InSnSb [P3m1] by r2SCAN meta-GGA => lattice constant a 4.308 angstrom, unit cell dimension c 5.495 angstrom, D_calc 6.681 g cm⁻³, average distance from each atom to its closest neighbor 3.022 angstrom, mean separation ⟨d⟩ between antimony and its 6 closest neighbors 3.043 angstrom
MgC2 (magnesium dicarbide) [#136], substitutional Au impurity at the Mg site, doped with 6.25% gold by r2SCAN meta-GGA => lattice constant a 3.932 angstrom, unit cell dimension c 4.963 angstrom, average distance from the dopant site to its 2 nearest neighbors 2.039 angstrom, per-atom volume change ΔV/V_0 0.390 %
PbSn2ZnS4 [#8] by HSE06 hybrid DFT => lattice constant a 3.979 angstrom, lattice parameter b 6.898 angstrom, unit cell dimension c 8.014 angstrom
Ti8C3N2 [C2/m] by r2SCAN meta-GGA => lattice constant a 10.48 angstrom, lattice parameter b 6.056 angstrom, unit cell dimension c 5.249 angstrom, D_calc 4.744 g cm⁻³, average distance from each atom to its closest neighbor 2.086 angstrom, conventional unit cell angle β 110.1 deg
Ir5Co3 [Cmmm] by r2SCAN meta-GGA => lattice constant a 7.416 angstrom, lattice parameter b 7.583 angstrom, unit cell dimension c 3.744 angstrom
CuTiGe [Pnma], As substituting for Ge, 25% As by r2SCAN meta-GGA => lattice constant a 6.317 angstrom, lattice parameter b 3.707 angstrom, unit cell dimension c 7.372 angstrom, average distance from the dopant site to its 9 nearest neighbors 2.562 angstrom, per-atom volume change ΔV/V_0 0.132 %
Zr2PtNiGe4 [#6] by DFT (PBEsol) => lattice constant a 5.629 angstrom, lattice parameter b 3.791 angstrom, unit cell dimension c 6.375 angstrom
Ca3PdZn8 [#12], substitutional Na impurity at the Ca site (16-fold site), 1-in-9 replacement by r2SCAN meta-GGA => lattice constant a 9.287 angstrom, lattice parameter b 5.355 angstrom, unit cell dimension c 9.211 angstrom, average distance from the dopant site to its 16 nearest neighbors 3.215 angstrom, per-atom volume change ΔV/V_0 -0.645 %